Compound, Case, Functional, Remark, Energy of the pair of substitutional F and a vacancy on Ir sites above the most stable state of F there [eV]
lateral F diffusion within the coincidence-lattice interface of Ir(111) on Ti-terminated TiN(111), "coincidence-site match of 16:13 surface cells, θ = 13.9°, TiN strain 0.8%, 0.8%", RPBE, "the same calculation in r2SCAN missed its lab check; an idealized interface; metastable, as the host can rebuild around the defect", 0.51